1. P42/nmc-phase HfO2 whose cation sites are 6.25% La and whose anion sites are 3.12% H, zero stress, one Hf30La2O62H2 special quasirandom structure (SQS): r2SCAN (remark: the same calculation in r2SCAN+rVV10 missed its lab check; the tetragonal cell is distorted, and is tetragonal only on average) mean static permittivity (at fixed strain) 50.8, lowest principal static permittivity (at fixed strain) 21.1, middle principal static permittivity (at fixed strain) 52.4, highest principal static permittivity (at fixed strain) 78.8